Simulation summary

Formula  Space group  Case  Theory  Remark  Result
bromine(III) fluoride  Cmc21  -  rev-vdW-DF2  -  hole mass (harmonic mean over directions) 1.827 m_e
SnO  -  sheet, +4% uniaxial strain in its plane, at right angles to a shortest lattice vector, other dimensions held  rSCAN  doubtful: it relaxed to a cell whose proportions differ from the given one's by over 8%  hole mass (harmonic mean over directions) 1.084 m_e; energy relative to the unstrained cell -0.409 meV/atom; uniaxial stress, positive in tension 0.071 N/m
ordered LiTa0.5Nb0.5O3  R3  ε_[0001] = +0.8%, uniaxial  GGA-PBEsol  -  hole mass (harmonic mean over directions) 1.826 m_e
Ge2In2O5  P-3m1  -  r²SCAN+rVV10  -  hole mass (harmonic mean over directions) 1.316 m_e
YScAl2O6  P-3m1  -  GGA-PBEsol  -  hole mass (harmonic mean over directions) 1.147 m_e
Ge2SSe3  C2  -  GGA-PBEsol  -  hole mass (harmonic mean over directions) 0.446 m_e
Ti2PbSrO6  P4/mmm  (001) in-plane biaxial strain of +2.25%, no out-of-plane cell relaxation  GGA-PBEsol  doubtful  hole mass (harmonic mean over directions) 1.642 m_e
lutetium orthoniobate  P-4m2  at p = 16 GPa  GGA-PBEsol  doubtful  hole mass (harmonic mean over directions) 1.409 m_e
monoclinic caustic soda  -  -1% biaxial strain parallel to (001)  GGA-PBE  doubtful  hole mass (harmonic mean over directions) 1.383 m_e
ordered GaP0.2As0.8  R3m  -  GGA-PBE  -  hole mass (harmonic mean over directions) 0.064 m_e
alpha-Ga4GeO8  C2/m  -  BLYP  -  hole mass (harmonic mean over directions) 3.083 m_e
mercury(II) bromide  -  sheet  TPSS  -  hole mass (harmonic mean over directions) 1.311 m_e
ordered Sn1.5Ge1.5N4  Pm  +1.5% biaxial strain parallel to (001)  GGA-PBEsol  doubtful  hole mass (harmonic mean over directions) 3.669 m_e
ordered Sn0.5Ge0.25Si0.25O2  Pm  -  DFT-LDA  -  hole mass (harmonic mean over directions) 1.521 m_e
B2CS  R3m  -  revPBE  -  hole mass (harmonic mean over directions) 0.422 m_e
ordered Ga0.625Al0.375N  Cm  -2.4% biaxial strain parallel to (001)  DFT-LDA  -  hole mass (harmonic mean over directions) 0.588 m_e